First-principles data

| Formula | System | Method | Theoretical largest Eg near the Fermi energy [eV] | Theoretical ε(lowest unoccupied) − ε(highest occupied) [eV] | net magnetic moment of the simulation cell (spin only) [μ_B] | Largest local spin magnetic moment μ_spin [μ_B] | experiment |
|---|---|---|---|---|---|---|---|
| theta-Al2O3 | neutral aluminum-site vacancy (V_Al) (6-fold site), 30-atom simulation cell | PBE0 | 4.966 | 1.412 | 3 | 0.640 | undoped Al2O3 (θ, C2/m): band gap = 7.4 eV |